First-principles data

Task: estimate the HSE06 on r²SCAN geometries result for an O atom (bonded to 1 In and 3 Zn; 3.53 Å from the defect) at interstitial H (charge -1; as H on metal; nearest metals Zn at 1.7 Å, Zn at 1.9 Å, Zn at 2.3 Å, Zn at 2.6 Å and Zn at 3.1 Å) in amorphous indium zinc oxide with an atomic In:Zn ratio of 1:5 (remark: such values missed their lab check; a learned potential made the glass; usually not the lowest form at this charge).
Answer: C_Q(¹⁷O) -2.12 MHz

Task: estimate the HSE06 on r²SCAN geometries result for an O atom (bonded to 3 In; 3.97 Å from the defect) at an O vacancy holding two H (charge +2; as one H on metal and a hydroxyl; the missing O was bonded to 1 In, 1 Ga and 2 Zn; nearest metals In at 1.8 Å, Zn at 2.0 Å, Zn at 2.2 Å, Ga at 2.4 Å and Zn at 3.6 Å) in amorphous multicomponent oxide with In, Ga and Zn cations in a mole ratio of 2:1:1 (remark: such values missed their lab check; a learned potential made the glass).
Answer: C_Q(¹⁷O) 5.45 MHz

Q: What does DFT-r2SCAN give for an O atom (bonded to 1 Ga and 2 Zn; 3.13 Å from the defect) at interstitial H (charge -1; as H on metal; nearest metals Zn at 1.7 Å, Zn at 1.8 Å, Zn at 2.4 Å, Zn at 2.6 Å and Zn at 2.6 Å) in amorphous multicomponent oxide with In, Ga and Zn cations in a mole ratio of 1:1:4 (remark: such values missed their lab check; a learned potential made the glass; usually not the lowest form at this charge)?
A: The C_Q(¹⁷O) is 4.75 MHz and the η (EFG) is 0.31.

Q: What does HSE06 on r²SCAN geometries give for an O atom (bonded to 1 In, 1 Ga and 1 Zn; 3.46 Å from the defect) at interstitial H (charge -1; as a hydroxyl; nearest metals Zn at 2.4 Å, Ga at 2.6 Å, In at 2.6 Å, In at 2.9 Å and Zn at 3.2 Å) in InGaZnO4 (amorphous) (remark: such values missed their lab check; a learned potential made the glass; it may ionize in a larger cell; metals trap two of the electrons, and in HSE06 such forms are almost never as stable as charge +1; includes a lasting rearrangement of the glass)?
A: The C_Q(¹⁷O) is 5.82 MHz.

Q: What does DFT-r2SCAN give for an O atom (bonded to 2 In and 1 Ga; 1.96 Å from the defect) at an O vacancy (charge +2; the missing O was bonded to 1 In and 2 Ga; nearest metals Ga at 1.8 Å, Ga at 2.2 Å, In at 2.7 Å, Ga at 3.5 Å and Ga at 3.5 Å) in amorphous indium gallium oxide with an atomic In:Ga ratio of 1:2 (remark: such values missed their lab check; a learned potential made the glass; includes a lasting rearrangement of the glass)?
A: The C_Q(¹⁷O) is 5.49 MHz and the η (EFG) is 0.49.

Task: estimate the DFT-r2SCAN result for an O atom (bonded to 3 Ga at 1.87 to 2.07 Å) in amorphous Ga2O3 (defect-free, quenched sample 4) (remark: such values missed their lab check; a learned potential made the glass).
Answer: C_Q(¹⁷O) 5.84 MHz and η (EFG) 0.72

Q: What does LAK on r²SCAN geometries give for an O atom (bonded to 1 In and 2 Ga at 1.81 to 2.21 Å) in amorphous multicomponent oxide with In, Ga and Zn cations in a mole ratio of 3:1:2 (quenched, defect-free, sample ID 4) (remark: such values missed their lab check; a learned potential made the glass)?
A: The C_Q(¹⁷O) is 4.77 MHz.

Task: estimate the HSE06 on r²SCAN geometries result for an O atom (bonded to 3 In; to 4 In without the defect; 2.74 Å from the defect) at an O vacancy holding two H (charge 0; as two H on metals; the missing O was bonded to 4 In; nearest metals In at 2.1 Å, In at 2.1 Å, In at 2.3 Å, In at 2.5 Å and In at 3.5 Å) in amorphous indium zinc oxide with an atomic In:Zn ratio of 1:1 (remark: such values missed their lab check; a learned potential made the glass; includes a lasting rearrangement of the glass).
Answer: C_Q(¹⁷O) 5.11 MHz

Task: estimate the DFT-r2SCAN result for an O atom (bonded to 3 In and 1 Zn; 3.82 Å from the defect) at interstitial H (charge -1; as H on metal; nearest metals In at 1.8 Å, Zn at 2.2 Å, Zn at 2.5 Å, Zn at 3.2 Å and In at 3.3 Å) in amorphous In-Ga-Zn oxide (In:Ga:Zn = 5:1:6) (remark: such values missed their lab check; a learned potential made the glass; usually not the lowest form at this charge).
Answer: C_Q(¹⁷O) -1.72 MHz and η (EFG) 0.80

Task: estimate the HSE06 on r²SCAN geometries result for an O atom (bonded to 1 Ga and 2 Zn; 3.66 Å from the defect) at an O vacancy (charge 0; the missing O was bonded to 1 Ga and 2 Zn; nearest metals Zn at 1.3 Å, Ga at 1.8 Å, Zn at 2.8 Å, Ga at 3.0 Å and Zn at 3.1 Å) in amorphous gallium zinc oxide with an atomic Ga:Zn ratio of 2:1 (remark: such values missed their lab check; a learned potential made the glass; includes a lasting rearrangement of the glass).
Answer: C_Q(¹⁷O) 5.89 MHz

Q: What does DFT-r2SCAN give for an O atom (bonded to 3 In and 1 Ga; to 2 In and 1 Ga without the defect; 2.68 Å from the defect) at an O vacancy (charge 0; the missing O was bonded to 2 In and 1 Zn; nearest metals In at 1.4 Å, In at 2.1 Å, Zn at 2.2 Å, In at 3.2 Å and Zn at 3.3 Å) in amorphous In-Ga-Zn oxide (In:Ga:Zn = 5:1:3) (remark: such values missed their lab check; a learned potential made the glass)?
A: The C_Q(¹⁷O) is -3.33 MHz and the η (EFG) is 0.69.

Task: estimate the LAK on r²SCAN geometries result for an O atom (bonded to 1 In and 2 Ga; 3.29 Å from the defect) at interstitial H (charge +1; as a hydroxyl; nearest metals In at 2.6 Å, Ga at 2.6 Å, In at 2.7 Å, Ga at 2.7 Å and Ga at 3.0 Å) in amorphous multicomponent oxide with In, Ga and Zn cations in a mole ratio of 2:2:1 (remark: such values missed their lab check; a learned potential made the glass).
Answer: C_Q(¹⁷O) 5.13 MHz

Task: estimate the DFT-r2SCAN result for an O atom (bonded to 2 Ga and 2 Zn at 1.87 to 2.27 Å) in amorphous In-Ga-Zn oxide (In:Ga:Zn = 1:3:2) (defect-free, quenched sample 2) (remark: such values missed their lab check; a learned potential made the glass; the sign means little, as η is near 1).
Answer: C_Q(¹⁷O) 3.51 MHz and η (EFG) 0.92

Task: estimate the HSE06 on r²SCAN geometries result for an O atom (bonded to 2 In and 2 Zn; 3.59 Å from the defect) at interstitial H (charge -1; as a hydroxyl; nearest metals Zn at 2.6 Å, In at 2.7 Å, In at 2.7 Å, In at 2.8 Å and Zn at 3.0 Å) in amorphous multicomponent oxide with In, Ga and Zn cations in a mole ratio of 2:1:2 (remark: such values missed their lab check; a learned potential made the glass; metals trap two of the electrons, and in HSE06 such forms are almost never as stable as charge +1; includes a lasting rearrangement of the glass).
Answer: C_Q(¹⁷O) -2.34 MHz

Task: estimate the DFT-r2SCAN result for an O atom (bonded to 1 In and 3 Ga; 3.90 Å from the defect) at an O vacancy (charge 0; the missing O was bonded to 3 In and 1 Ga; nearest metals In at 1.7 Å, In at 2.0 Å, Ga at 2.2 Å, In at 2.7 Å and Ga at 3.3 Å) in amorphous indium gallium oxide with an atomic In:Ga ratio of 2:1 (remark: such values missed their lab check; a learned potential made the glass; includes a lasting rearrangement of the glass).
Answer: C_Q(¹⁷O) -2.34 MHz and η (EFG) 0.85

Q: What does LAK on r²SCAN geometries give for an O atom (bonded to 1 In, 1 Ga and 1 Zn; 3.41 Å from the defect) at an O vacancy (charge +2; the missing O was bonded to 2 In and 2 Zn; nearest metals In at 2.0 Å, Zn at 2.4 Å, In at 2.5 Å, Zn at 3.2 Å and Zn at 3.3 Å) in amorphous multicomponent oxide with In, Ga and Zn cations in a mole ratio of 1:1:2 (remark: such values missed their lab check; a learned potential made the glass; includes a lasting rearrangement of the glass)?
A: The C_Q(¹⁷O) is 5.26 MHz.